Sb₂Te₃, two-dimensional crystal, isotropic in-plane strain of -1.5% / CHGNet 0.3.0 (machine-learned potential) / energy relative to the unstrained structure 0.880 meV per atom / average in-plane stress σ2D (+ tensile, − compressive) -0.356 N/m
Ag2Cu3 [R-3m], +2.25% shear strain between [1-100] and [0001] / SevenNet-l3i5 (machine-learned potential) / energy relative to the unstrained structure 0.572 meV per atom / tangential stress 0.556 GPa
lithium copper oxide (LiCuO) [I4/mmm, #139], shear strain of +3.38% between the [110] and [001] directions / PET-OMAD-S+D3(BJ) (machine-learned potential) / energy relative to the unstrained structure 0.854 meV per atom / tangential stress 0.784 GPa
Cs2HfI6 [Fm-3m], +1% biaxial strain in the (110) plane / DFT (PBEsol) / energy relative to the unstrained structure 0.579 meV per atom / avg. in-plane stress (+ = tension) 0.211 GPa
cristobalite-type GeO₂ [P4₁2₁2, #92], +0.8% biaxial strain parallel to (110) / PBE+D3(BJ) / energy relative to the unstrained structure 0.254 meV per atom / avg. in-plane stress (+ = tension) 0.309 GPa
antiperovskite Ca3SnO [Pm-3m], +2.25% uniaxial strain along [001], other dimensions held / DFT (PBE) / energy relative to the unstrained structure 3.240 meV per atom / applied uniaxial stress (σ > 0 for tension) 2.171 GPa
Ni₂PCl [P4̄m2, #115], +1.6% equibiaxial strain in (110), other strain components zero / DFT (PBE) / energy relative to the unstrained structure 4.854 meV per atom / avg. in-plane stress (+ = tension) 3.160 GPa
scandium aluminum indium nitride (Sc₄AlInN₆) [C2/m, #12], under uniaxial strain of -1% in the [010] direction / PET-OMAD-S (machine-learned potential) / energy relative to the unstrained structure 1.290 meV per atom / applied uniaxial stress (σ > 0 for tension) -3.758 GPa
rhombohedral Al₄C₃, -3% biaxial strain parallel to (0001) / CHGNet 0.3.0 (machine-learned potential) / energy relative to the unstrained structure 20.65 meV per atom / avg. in-plane stress (+ = tension) -10.15 GPa
zirconium aluminum carbide (Zr₅Al₂C₃) [R3̄m, #166], under uniaxial strain of +1.5% in the [112̄0] direction / PET-OMAD-S (machine-learned potential) / energy relative to the unstrained structure 2.310 meV per atom / applied uniaxial stress (σ > 0 for tension) 3.197 GPa
defect chalcopyrite HgGa₂Se₄ [I4̄, #82], -2% biaxial strain parallel to (110) / PET-MAD-S 1.6 (machine-learned potential) / energy relative to the unstrained structure 5.058 meV per atom / avg. in-plane stress (+ = tension) -1.599 GPa
barium calcium tungsten sulfide (Ba₂CaWS₆) [I4/m, #87], -1% biaxial strain parallel to (001) / DFT (PBE) / energy relative to the unstrained structure 1.466 meV per atom / avg. in-plane stress (+ = tension) -0.927 GPa
ordered Mg₀.₂Hg₀.₈S [I4̄, #82], under uniaxial strain of +1.5% in the [110] direction / DFT (r2SCAN) / energy relative to the unstrained structure 0.612 meV per atom / applied uniaxial stress (σ > 0 for tension) 0.548 GPa
MnBiSbTe₄, two-dimensional crystal, isotropic in-plane strain of +2.4% / PET-OMat-S (machine-learned potential) / energy relative to the unstrained structure 7.826 meV per atom / average in-plane stress σ2D (+ tensile, − compressive) 2.152 N/m
Mn-Fe-Pt-Ni compound MnFePt₃Ni₃ [P4̄m2, #115], -1.5% biaxial strain parallel to (001) / MACE-MPA-0 (machine-learned potential) / energy relative to the unstrained structure 5.598 meV per atom / avg. in-plane stress (+ = tension) -4.618 GPa
CsH2AsO4 [P21/m], -0.5% uniaxial strain along [100] / DFT (PBE) / energy relative to the unstrained structure 0.138 meV per atom / applied uniaxial stress (σ > 0 for tension) -0.324 GPa
BiSbTe3, sheet, -1.5% biaxial strain in its plane / PET-OMAD-S+D3(BJ) (machine-learned potential) / energy relative to the unstrained structure 2.502 meV per atom / average in-plane stress σ2D (+ tensile, − compressive) -0.880 N/m
niobium molybdenum telluride (NbMoTe₄), two-dimensional crystal, isotropic in-plane strain of +0.5% / PET-MAD-S 1.6 (machine-learned potential) / energy relative to the unstrained structure 0.462 meV per atom / average in-plane stress σ2D (+ tensile, − compressive) 0.381 N/m
t-HfO₂, +2.25% equibiaxial strain in (001), other strain components zero / DFT (LDA) / energy relative to the unstrained structure 21.06 meV per atom / avg. in-plane stress (+ = tension) 14.09 GPa
4H-SiC, -0.8% biaxial strain parallel to (0001) / DFT (r2SCAN) / energy relative to the unstrained structure 2.689 meV per atom / avg. in-plane stress (+ = tension) -5.197 GPa
ordered W₀.₅Mo₀.₅STe [P6̄m2, #187], under uniaxial strain of -1.5% in the [11̄00] direction / rVV10 / energy relative to the unstrained structure 2.582 meV per atom / applied uniaxial stress (σ > 0 for tension) -2.394 GPa
ordered Cd₀.₅Zn₀.₅O [Cm, #8], +2% biaxial strain parallel to (001) / DFT (PBEsol) / energy relative to the unstrained structure 2.278 meV per atom / avg. in-plane stress (+ = tension) 1.339 GPa
zirconium platinum sulfide (ZrPtS₄) [P2/m, #10], -1.5% biaxial strain parallel to (100) / PET-OMAD-S+D3(BJ) (machine-learned potential) / energy relative to the unstrained structure 3.454 meV per atom / avg. in-plane stress (+ = tension) -2.079 GPa
WMoS3Se [P3m1], -2.4% uniaxial strain along [0001] / PET-OMat-S+D3(BJ) (machine-learned potential) / energy relative to the unstrained structure 2.101 meV per atom / applied uniaxial stress (σ > 0 for tension) -1.641 GPa